Computed values

Compound & Symmetry & System & Functional & Remark & Result \\
\hline
Al3Nb & I4/mmm & interstitial O next to a vacancy of Al, vacancy on the 4d Al site, D022 structure & r2SCAN + defect scattering theory & not checked against measurements; only the initial slope, as a whole at.% may add far less & average residual resistivity per at.% over crystal directions, dilute limit 196 μΩ cm per at.%; dρ_0,a/dc (c → 0) 82.9 μΩ cm per at.%; Δρ_0,c per at.% in the dilute limit 423 μΩ cm per at.% \\
cubic cobalt disilicide & Fm-3m, no. 225 & Hf on Si's site near Si on Co's site & r2SCAN + defect scattering theory & not checked against measurements & dilute-limit defect resistivity per at.% 16.7 μΩ cm per at.% \\